Formula; Symmetry; Case; Functional; out-of-plane strain ε⊥ for the (0001) orientation [%]
GeS3SnTe; P3m1, trigonal; -1.5% biaxial strain in the (0001) plane; r²SCAN+D3(BJ); 1.179
Sn3SeS5; P3m1; -0.75% biaxial strain in the (0001) plane; r²SCAN+D3(BJ); 0.568
BeTe2Zn; P3m1, trigonal; -1.5% biaxial strain in the (0001) plane; DFT (r2SCAN); 0.616
Hf2Pt9Ti; P-3m1, trigonal; -2.25% biaxial strain in the (0001) plane; DFT (r2SCAN); 1.639